At the DFT (PBEsol) level, a lone Mo adatom on an Mg-doped Mo(110) surface (1/4 of top-layer sites substituted) (remark: not checked against measurements; the added element's arrangement is assumed) shows a hopping diffusion barrier in the easiest direction of 1.939 eV and a barrier for exchange with a surface atom of 1.861 eV.
According to harmonic transition-state theory on r2SCAN+rVV10//rev-vdW-DF2, the reaction CHCHCHCHCHO* → CHCHCCHCHO* + H* on Cu(111) (remark: the same calculation in rev-vdW-DF2 missed its lab check on barriers) has a log10 of the forward rate constant in s⁻¹ (200 °C) of 2.2, a log10 of the forward rate constant in s⁻¹ (300 °C) of 4.2, a log10 of the forward rate constant in s⁻¹ (400 °C) of 5.6 and a log10 of the backward rate constant in s⁻¹ (300 °C, per site at unit coverages) of 6.3.
At the transition-state theory on HSE06-D3(BJ)//r2SCAN+rVV10 level, the reaction Cl* + H* → HCl(g) (recombinative desorption; both atoms leave one Si atom) with both atoms from the first of two neighbouring top atoms that aren't dimerised (SiH-Cl and SiH-H) on otherwise H-passivated Si(001) 2×1 strained +3.0% in plane (2.51 nm² supercell) (remark: r2SCAN+rVV10 missed its lab check on barriers) shows a log10 of the rate constant of crossing the barrier in s⁻¹ (400 °C) of -6.2, a log10 of the rate constant of crossing the barrier in s⁻¹ (600 °C) of -1.6, a log10 of the rate constant of crossing the barrier in s⁻¹ (800 °C) of 1.3 and a log10 of the rate constant of crossing the barrier in s⁻¹ (1000 °C) of 3.3.
At the harmonic transition-state theory on optB88-vdW//rev-vdW-DF2 level, the reaction Al(CH3)3Cl* → Al(CH3)2Cl* + CH3* on Al-terminated θ-CuAl2(001) (remark: the same calculation in rev-vdW-DF2 missed its lab check on barriers; the saddle has no imaginary mode on a rigid slab; an earlier saddle may be higher) shows a log10 of the forward rate constant in s⁻¹ (200 °C) of 9.0, a log10 of the forward rate constant in s⁻¹ (300 °C) of 9.6, a log10 of the forward rate constant in s⁻¹ (400 °C) of 10.0 and a log10 of the backward rate constant in s⁻¹ (300 °C, per site at unit coverages) of 4.5.
According to ωB97M-V//r2SCAN+rVV10, the reaction O-H* + Ru(EtCp)2 → O-Ru(EtCp)* + EtCpH (Ru(EtCp)2 = bis(ethylcyclopentadienyl)ruthenium) at a full inhibitor layer of butyltrihydroxysilane (bound by Si(nBu)(OH)3 → SiC4H11O3* + H*; 2.8 per nm²) on methylated amorphous SiO2 (a model of SiOCH), with 2.8 Si-CH3 and 1.4 OH per nm² (1.45 nm² cell) (remark: not checked against measurements; a higher saddle may lie on the way; a lower path may exist; one patch of a glass that a learned potential made; the slab may have a lower form) has a transition-state energy (relative to the separated reactants) of 3.10 eV, an activation barrier (from the adsorbed state) of 4.01 eV and a shift of the transition-state energy by the inhibitor (inhibited less uninhibited surface, each at its best site) of 1.66 eV.
According to DFT (r2SCAN), the intrinsic SF on (111) in cubic Ir (space group #225) has a fault energy of 437 mJ/m² and a fault energy before relaxation of 447 mJ/m².
At the r2SCAN+rVV10 level, H2S on an initially clean (110) surface of GaAs (coverage 0.74 × 10¹⁴ cm⁻², molecular state) (remark: this method missed its lab check) shows an adsorption energy (negative if bound) of -0.86 eV.
According to harmonic transition-state theory on rev-vdW-DF2, the reaction Rh(Cp)* → Rh* + (Cp)* on Rh(111) precovered with 7.9 CO per nm² (1.01 nm² cell) (remark: this method missed its lab check on clean surfaces' barriers; a lower path may have been missed; DFT didn't follow the whole path) has a log10 of the forward rate constant in s⁻¹ (200 °C) of -5.9, a log10 of the forward rate constant in s⁻¹ (300 °C) of -2.9, a log10 of the forward rate constant in s⁻¹ (400 °C) of -0.8 and a log10 of the backward rate constant in s⁻¹ (300 °C, per site at unit coverages) of 4.1.
At the r2SCAN-D4/SMD//B3LYP-D4 level, the aqueous cleavage of the Si-O bond of Si(OSiH3)F2-OSiH3 (a cluster model of SiO2) by acid hydrolysis with H3O⁺ (3 further explicit waters, etchant at 1 mol/L, associative path) (remark: this method missed its lab check; probably too high, as the hydronium must stay beside the bond) shows a Gibbs energy barrier at 25 °C (largest rise from the reactants or any minimum reached first) of 75.4 kJ/mol and a log10 of the Eyring rate per bond in s⁻¹ (25 °C, 1 mol/L of etchant) of -0.4.
According to DFT (r2SCAN), an O atom (bonded to 2 In, 1 Ga and 1 Zn; to 2 In and 1 Ga without the defect; 3.02 Å from the defect) at interstitial H (charge -1; as a hydroxyl; nearest metals Zn at 2.4 Å, Ga at 2.5 Å, In at 2.6 Å, In at 2.7 Å and Zn at 3.0 Å) in a-InGaZnO4 (cooling rate 3 K/ps) (remark: not checked against measurements; a learned potential made the glass; it may ionize in a larger cell; metals trap two of the electrons, and in HSE06 such forms are almost never as stable as charge +1; includes a lasting rearrangement of the glass; without the cell's charged background, about 0.2 eV higher per unit of positive charge; with the core hole its sign may differ) has an initial-state O 1s binding-energy shift (relative to its element's mean in the defect-free film) of 0.69 eV and an initial-state O 1s binding-energy shift (relative to the same atom without the defect) of 0.57 eV.
According to DFT (r2SCAN), the Ru adatom on hcp Ru(10-11) (ideal bulk truncation, energetically most favorable termination) (remark: not checked against measurements; uses lower magnetic states in which it wasn't relaxed) has a formation energy (against the bulk) of 0.76 eV.
According to ωB97M-V//ωB97X-D3(BJ), the gas-phase dissociation TaCl4(SMe)⁺ → TaCl3(SMe) + Cl⁺ (remark: not checked against measurements) has a dissociation energy at 0 K of 7.76 eV.